With DFT-r2SCAN, we obtain for Ga1 Ge5 Hf1 Mn6 (P6mm) an electrons per atom (filled shells, Ga 4p) of 2.4, a band centre from the Fermi level (filled shells, Ga 4p) of -3.17 eV, an electrons per atom (filled shells, Ge 4s) of 1.4, a band centre from the Fermi level (filled shells, Ge 4s) of -9.07 eV, an electrons per atom (filled shells, Ge 4p) of 3.0 and a band centre from the Fermi level (filled shells, Ge 4p) of -3.74 eV.
Calculations on NiC$_{4}$O$_{4}$·6H$_{2}$O (P2$_{1}$/c) with r2SCAN+U+rVV10 yield an electrons per atom (filled shells, Ni 3d) of 8.2, a band centre from the valence band top (filled shells, Ni 3d) of -2.03 eV, an electrons per atom (filled shells, H 1s) of 0.4, a band centre from the valence band top (filled shells, H 1s) of -7.17 eV, an electrons per atom (filled shells, C 2p) of 2.3 and a band centre from the valence band top (filled shells, C 2p) of -4.84 eV.
Calculations on C$_{20}$H$_{24}$N$_{4}$O$_{8}$ (P-1) with r2SCAN+rVV10 yield an electrons per atom (filled shells, C 2p) of 2.5, a band centre from the valence band top (filled shells, C 2p) of -5.67 eV, an electrons per atom (filled shells, H 1s) of 0.6, a band centre from the valence band top (filled shells, H 1s) of -6.64 eV, an electrons per atom (filled shells, O 2p) of 4.7 and a band centre from the valence band top (filled shells, O 2p) of -4.12 eV.
Calculations on delafossite CuCoO$_{2}$ with r2SCAN+U yield an electrons per atom (filled shells, Cu 3d) of 9.6, a band centre from the valence band top (filled shells, Cu 3d) of -1.78 eV, an electrons per atom (filled shells, Co 3d) of 7.2, a band centre from the valence band top (filled shells, Co 3d) of -2.93 eV, an electrons per atom (filled shells, O 2p) of 5.0 and a band centre from the valence band top (filled shells, O 2p) of -4.98 eV.
Calculations on Ag6 Pt5 (C2/m) with DFT-r2SCAN yield an electrons per atom (filled shells, Pt 5d) of 9.1, a band centre from the Fermi level (filled shells, Pt 5d) of -2.71 eV, an electrons per atom (filled shells, Ag 4d) of 9.8 and a band centre from the Fermi level (filled shells, Ag 4d) of -4.47 eV.
With DFT-r2SCAN, we obtain for Ga9 La10 Mg1 O30 (P-1) an electrons per atom (filled shells, Ga 4p) of 0.7, a band centre from the Fermi level (filled shells, Ga 4p) of -3.40 eV, an electrons per atom (filled shells, O 2p) of 4.9 and a band centre from the Fermi level (filled shells, O 2p) of -1.73 eV.
With DFT-r2SCAN, we obtain for Cu1 S2 Sc1 (C2/m) an electrons per atom (filled shells, Cu 3d) of 9.7, a band centre from the valence band top (filled shells, Cu 3d) of -2.18 eV, an electrons per atom (filled shells, Sc 3d) of 1.7, an electrons per atom (filled shells, S 3p) of 4.9 and a band centre from the valence band top (filled shells, S 3p) of -3.64 eV.
Calculations on La1 Li1 Se2 (R-3m) with r2SCAN+rVV10 yield an electrons per atom (filled shells, La 5d) of 1.8, an electrons per atom (filled shells, La 4f) of 0.2, a band centre from the valence band top (filled shells, La 4f) of -0.96 eV, an electrons per atom (filled shells, Se 4p) of 4.8 and a band centre from the valence band top (filled shells, Se 4p) of -1.51 eV.